Simulation summary

## interstitial H in amorphous In-Sn-Zn oxide (In:Sn:Zn = 1:1:1), Fermi level at the conduction band minimum, against ½H2
r²SCAN results
remark: a learned potential made the glass; the activation energy is too high, to judge by measurements on In-Ga-Zn oxides
inter-sample standard deviation of the lowest formation energy plus the long-range migration barrier, charge state +1: 0.11 eV